calcium molybdenum oxide (space group P4/nbm, no. 125); r2SCAN; average electron effective mass: 1.63 m_0
Ba2CN2Br2 (space group C2/m, no. 12); r2SCAN; average electron effective mass: 0.44 m_0
SnAt2 (space group C2/m, no. 12); r2SCAN; average electron effective mass: 0.21 m_0
ZnAlPS (space group R3m); HSE06 (remark: doubtful); average electron effective mass: 0.36 m_0
GaAlS3 (space group Cmc21, no. 36), 2D slab, 1 layer; LDA; average electron effective mass: 0.33 m_0
Rb2NaIrCl6 (space group P-3m1, no. 164); r²SCAN-L; average electron effective mass: 1.48 m_0
ordered GeTe0.5S1.5 (space group C2, no. 5); r²SCAN-L; average electron effective mass: 0.70 m_0
Cs4SeSO6 (space group P3m1, no. 156); HSE06; average electron effective mass: 1.29 m_0